First-principles data

At the r2SCAN meta-GGA level, Sc5RhAu4 in P4/mmm (on the lattice of Sc5RhPd4) shows a density of states within about 0.2 eV of the Fermi level of 0.625 states/eV per atom.
At the mBEEF level, KLiAuAs in R3m, #160 shows a density of states within about 0.2 eV of the Fermi level of 0.053 states/eV per atom.
At the HSE06 hybrid DFT level, CaO6Cl2 in C2/c shows a theoretical smallest direct gap of 6.744 eV.
According to r2SCAN meta-GGA, In8P7Sb in P-4m2 has a density of 4.867 g/cm³, a mean distance to the nearest neighbour of 2.572 Å, a lattice constant a of 8.473 Å, a lattice constant c of 5.975 Å and a mean distance from the P site to its 4 nearest neighbours of 2.570 Å.
At the EAM (force field) level, ZrCuAl in Imma, #74 shows a bulk modulus of 107 GPa.
According to PET-MAD-S 1.6 (machine-learned potential), Sc₃CoGa₃Ge₂ in P6̄2m, #189 has a volume of 17 Å³ per atom.
According to DFT (PBEsol), MnAu₆Ag₂ in C2/m, #12 ((100) in-plane biaxial strain of -2.4%) has a density of states within about 0.2 eV of the Fermi level of 0.295 states/eV per atom, a largest spin moment on one atom of 4.039 μB and a mean in-plane stress, positive in tension of -3.795 GPa.
At the DFT (PBEsol) level, LaAlO in P4/nmm, #129 (+2% equibiaxial strain in (001), other strain components zero) shows a theoretical band gap of 0.0 eV.
At the TASK level, CsCuSe in P63/mmc shows a mean electron mass of 0.17 electron masses.
According to MACE-MPA-0 (machine-learned potential), Ti₂AuAg in I4/mmm, #139 (remark: without LO-TO splitting) has a top optical phonon of 220 cm⁻¹.
At the vdW-DF-C09 level, cubic perovskite BaRuO3 in Pm-3m (remark: doubtful) shows an energy of formation of -2.2 eV per atom.
At the SevenNet-l3i5 (machine-learned potential) level, La₄N₂O₃ in C2/m, #12 ((001) in-plane biaxial strain of +2.4%) shows a volume of 20 Å³ per atom.
According to PBE0@PBE, Ba₃SrNb₂O₉ in P6₃/mmc, #194 (+3% equibiaxial strain in (0001), other strain components zero) has a theoretical band gap of 5.9 eV.
According to r2SCAN meta-GGA, Ca2NbN3 in C2/c (remark: doubtful) has a mean electron mass of 1.08 electron masses.
According to LAK, C15 TiCo2 in Fd-3m has a theoretical band gap of 0.0 eV.
According to PET-OMAD-S (machine-learned potential), ZrTi5AlSb2 in Amm2 has a volume of 19 Å³ per atom.